Li6Ni2CuN3 [C2/m, monoclinic] by r2SCAN -> density 3.45 g/cm³, energy above competing phases 11 meV/atom, cohesive energy 3.47 eV/atom, states at Fermi level 0.03 per eV per atom
Mo3TcO12 [P1, triclinic] by r2SCAN+U -> density 4.48 g/cm³, energy above competing phases 22 meV/atom, states at Fermi level 0.11 per eV per atom
NiSnSb2S6 [P21] by r2SCAN+rVV10 -> density 4.74 g/cm³, energy above competing phases 9 meV/atom, cohesive energy 3.65 eV/atom
BiRu2O5 [Pnma, orthorhombic] by r2SCAN+rVV10 -> density 9.08 g/cm³, energy above competing phases 73 meV/atom, cohesive energy 4.93 eV/atom, states at Fermi level 0.34 per eV per atom
CuNi9O10 [P-1, triclinic] by HSE06 -> density 6.83 g/cm³, energy above competing phases 21 meV/atom
PdHfO4 [P21/c, monoclinic] by r2SCAN -> density 8.77 g/cm³, energy above competing phases 35 meV/atom, cohesive energy 5.73 eV/atom
CuO [P42/mmc, tetragonal] by r2SCAN+U+rVV10 -> density 6.18 g/cm³, energy above competing phases 14 meV/atom [experiment: CuO (C2/c): density = 6.48 g/cm³]
CrOsO4 [Pnc2, orthorhombic] by r2SCAN+U -> density 8.26 g/cm³, energy above competing phases 20 meV/atom
Zn2V2O7 [P-1, triclinic] by r2SCAN -> density 4.33 g/cm³, energy above competing phases 52 meV/atom, cohesive energy 5.12 eV/atom
AlTi2N3 [P-3m1, trigonal] by r2SCAN -> density 4.56 g/cm³, energy above competing phases 361 meV/atom, cohesive energy 6.03 eV/atom, states at Fermi level 0.31 per eV per atom
Ca3Co2O5 [Pmn21, orthorhombic] by r2SCAN+U -> density 4.05 g/cm³, energy above competing phases 23 meV/atom
Mn3FeV2F12 [P-1, triclinic] by r2SCAN+U -> density 4.02 g/cm³, energy above competing phases 11 meV/atom
Co5Al2Te3 [P21/m, monoclinic] by r2SCAN+rVV10 -> density 7.14 g/cm³, energy above competing phases 235 meV/atom, cohesive energy 4.06 eV/atom, states at Fermi level 0.43 per eV per atom
Hf2TeO6 [I4/mmm, tetragonal] by r2SCAN+rVV10 -> density 9.55 g/cm³, energy above competing phases 192 meV/atom, cohesive energy 6.43 eV/atom
CoPd5Ge3 [Amm2, orthorhombic] by r2SCAN -> density 10.18 g/cm³, energy above competing phases 43 meV/atom, cohesive energy 4.50 eV/atom, states at Fermi level 0.30 per eV per atom
Hg4PoS3 [P-43m] by r2SCAN+rVV10 -> density 8.08 g/cm³, energy above competing phases 79 meV/atom, cohesive energy 1.94 eV/atom, states at Fermi level 0.01 per eV per atom